Calculated properties

gaseous Ti(OMe)3(OSiMe3), name: trimethoxo(trimethylsiloxo)titanium by binary-encounter-Bethe (BEB) theory on G0W0 levels//ωB97X-D3(BJ) (remark: not checked against measurements) -> maximum total EI cross section 33.1 Å², energy of the electron-impact ionisation cross-section maximum 78 eV
gaseous RhCp(CO)(thf), name: carbonyl(cyclopentadienyl)(tetrahydrofuran)rhodium by binary-encounter-Bethe (BEB) theory on Hartree-Fock orbitals with an ωB97M-V threshold (remark: not checked against measurements) -> maximum total EI cross section 30.6 Å², energy of the electron-impact ionisation cross-section maximum 80 eV